First-principles data

r2SCAN+U+rVV10 and r2SCAN+U run on WO₃N₂H₄ (P3₂21) finished: wavenumber ν̃ of the most intense IR line = 812 1/cm, I_IR of the strongest band = 1424 km/mol, combined IR intensity of all vibrational modes = 7148 km/mol, highest polar LO phonon frequency = 3397 1/cm
r2SCAN+rVV10 run on Na2ZnBr4 (Pnma), at 300 K finished: cubic anharmonic force as a percentage of the harmonic force at classical thermal displacements = 30, percentage contribution of four-phonon processes to the scattering of heat-carrying phonons = 20, 100 × κ_C/(κ_P + κ_C) = 23
r2SCAN+U run on LiVP₂O₇ (P2₁), at T = 600 K finished: a-axis lattice thermal conductivity of a single 100 nm grain = 2.5 W/(m K), lattice thermal conductivity κ_L of an individual 100 nm crystallite along the b axis = 2.2 W/(m K), phonon thermal conductivity in the c direction inside one 100 nm grain = 2.1 W/(m K)
r2SCAN+U run on MnV3O8 (Cm) (remark: without LO-TO splitting) finished: maximum zone-center phonon frequency (no LO-TO splitting) = 961 1/cm
HSE06 + SOC run on AuTeI (P2₁/c) finished: thermopower S (undoped, best-conducting direction, 600 K) = 315 μV/K, thermopower S (undoped, best-conducting direction, 900 K) = 155 μV/K, thermopower S at 600 K (undoped, direction of second-highest electrical conductivity) = -598 μV/K, thermopower S at 900 K (undoped, direction of second-highest electrical conductivity) = -418 μV/K, intrinsic Seebeck coefficient along the least conductive principal axis at 600 K = 105 μV/K, intrinsic Seebeck coefficient along the least conductive principal axis at 900 K = 172 μV/K
DFT (r2SCAN) run on SrAc₂H₄S₂ (I4/mmm), at T = 600 K finished: median phonon mean free path for heat conduction = 23 nm, κ-weighted median phonon speed = 2.2 km/s, median τ of heat-carrying phonons = 9.8 ps
HSE06 + SOC run on RbAuI₃ (C2/m), hole-type charge carriers finished: S (600 K, doping 1e+18 cm⁻³) = 603 μV/K, S (600 K, doping 1e+19 cm⁻³) = 411 μV/K, S (600 K, doping 1e+20 cm⁻³) = 222 μV/K, S (600 K, doping 1e+21 cm⁻³) = 65 μV/K
DFT (r2SCAN) run on rhombohedral perovskite LaCuO₃ finished: u_rms of La along c at 298 K = 0.072 Å, rms displacement of La perpendicular to c at 298 K = 0.073 Å, u_rms of Cu along c at 298 K = 0.055 Å, rms displacement of Cu perpendicular to c at 298 K = 0.056 Å, u_rms of O along c at 298 K = 0.095 Å, rms displacement of O perpendicular to c at 298 K = 0.087 Å